Simulation summary

[PET-MAD-S 1.6 (machine-learned potential)] CuMgPI [No. 25]: bulk modulus = 39 GPa
[LDA] gallium aluminum selenide GaAlSe3 [No. 155]: bulk modulus = 76 GPa
[PBE] yttrium nickel platinum antimonide Y4Ni3PtSb4 [No. 215]: bulk modulus = 92 GPa
[GFN1-xTB (tight binding)] Al3InGa2P3As3 [Cm]: bulk modulus = 62 GPa
[PBEsol] PtNiCu2 intermetallic [No. 25]: bulk modulus = 208 GPa
[PET-MAD-S 1.6 (machine-learned potential)] Sn2Ge3S2Te3 [No. 8]: bulk modulus = 29 GPa
[MACE-MPA-0+D3(BJ) (machine-learned potential)] ZnSnAsP [Cc]: bulk modulus = 75 GPa
[PBE] Ca2PtZn intermetallic [No. 38]: bulk modulus = 45 GPa
[PET-OMat-S (machine-learned potential)] TaMoW2CN3 [P3m1]: bulk modulus = 347 GPa
[PBEsol] In4GaP5 [Imm2]: bulk modulus = 69 GPa
[PBEsol] manganese cadmium silicide Mn2CdSi [No. 123]: bulk modulus = 147 GPa
[LDA] fluorite zirconium(IV) oxide: bulk modulus = 273 GPa; vs measured: ZrO2 (cubic, Fm-3m): bulk modulus = 239 GPa (film, nanostructure, nanocrystalline, 5-10 nm grains, stabilizer-free, derived from indentation, nanoindentation)